Simulation summary

amorphous InGaZnO4 of low density (4.75 g/cm³), Zn atom (neighbours O at 1.84, 1.86 and 1.89 Å; nearest metal Zn at 2.71 Å; 2.8 Å from the defect) at an O vacancy (charge +2; the missing O was bonded to 1 Ga and 2 Zn; nearest metals Ga at 2.5 Å, Zn at 2.8 Å, Zn at 2.9 Å, In at 3.0 Å and Ga at 3.7 Å) by LAK on r2SCAN geometries (remark: such values missed their lab check; a learned potential made the glass) → quadrupole coupling C_Q of ⁶⁷Zn 58.1 MHz, field-gradient asymmetry η 0.19